Calculated properties

DFT-PBE run on PtHg4 (space group Im-3m, cubic), magnesium substituting for mercury, 25% Mg finished: DOS near EF (about ±0.4 eV) = 0.209 states/eV per atom
MACE-MPA-0 (machine-learned potential) run on SbVC2 (space group R3m, rhombohedral), neutral vanadium antisite on the antimony site, 28-atom cell, from the pure elements (remark: doubtful: it relaxed to a cell whose proportions differ from the given one's by over 8%) finished: E_f = -1.9 eV
PBE+D3 run on AgCuAl2 (space group R3m), Au substituting for Cu, 25% Au finished: DOS near EF (about ±0.4 eV) = 0.318 states/eV per atom
DFT-r2SCAN run on rock-salt NbC (space group Fm-3m), (001) surface, 13.4 Å film (remark: doubtful: it includes the strain energy of another functional's geometry) finished: surface energy γ = 1.4 J m-2 [experimental value: NbC (Fm-3m): mean surface energy 2.35 J/m²]
MACE-MPA-0 (machine-learned potential) run on monostrontium ruthenate (SrRuO3) (space group Cmcm, orthorhombic), neutral ruthenium vacancy, 30-atom cell, from the pure elements finished: E_f = 1.8 eV
DFT (LDA) run on InAl2GaO6 (space group R3) finished: computed E_gap = 3.1 eV
DFT-r2SCAN run on CuRh2Se4 (space group I41/amd, tetragonal), arsenic substituting for selenium, 1 in 16 finished: DOS near EF (about ±0.4 eV) = 0.389 states/eV per atom
DFT-PBE run on ordered NiGe0.25Si0.75 (space group Pm, monoclinic), neutral carbon interstitial defect, 32-atom cell finished: DOS near EF (about ±0.4 eV) = 0.343 states/eV per atom
SevenNet-l3i5 (machine-learned potential) run on BaPbHf2O6 (space group I4mm, tetragonal) finished: E_form = -3.0 eV/atom
DFT-PBEsol run on HfTi2TaSi8 (space group Pm), V substituting for Ti (site 2 of 2), 1 in 4 finished: DOS near EF (about ±0.4 eV) = 0.413 states/eV per atom
DFT-PBE run on BaMg2N2(110) (space group P2/m, monoclinic), 5.4 Å film finished: DOS near EF (about ±0.2 eV) = 0.118 states/eV per atom
PBE+D3(BJ) run on ordered LiCl0.5Br0.5 (space group P4/mmm, tetragonal), neutral lithium self-interstitial, 32-atom cell finished: net spin magnetisation per cell = 0.998 Bohr magnetons, maximum site-projected spin moment = 0.074 Bohr magnetons